{"formula": "Pt2B", "sg": "Pnnm", "xc": "HSE06", "transverse sound velocity vt of the polycrystalline aggregate [km/s]": 1.959, "Debye temperature derived from elastic moduli [K]": 280.2}
{"formula": "AlGaCuHf", "sg": "Pmmm", "xc": "HSE06", "transverse sound velocity vt of the polycrystalline aggregate [km/s]": 2.936, "Debye temperature derived from elastic moduli [K]": 384.6}